Calculated properties

RPBE gives the Σ3 (112)[1-10] symmetric tilt grain boundary in bcc Mo (pulled along its normal at 0 K with the lateral lattice held, 20-site bicrystal 2.7 Å across at its narrowest with boundaries 13 Å apart, 450 eV cutoff, strain counted from the clean bicrystal's length, tension positive) a normal stress under 0% tensile strain of 0.1 GPa, a normal stress under 3% tensile strain of 10.3 GPa, a normal stress under 6% tensile strain of 18.2 GPa, a normal stress under 9% tensile strain of 24.1 GPa, a normal stress under 12% tensile strain of 28.8 GPa and a normal stress under 15% tensile strain of 32.2 GPa.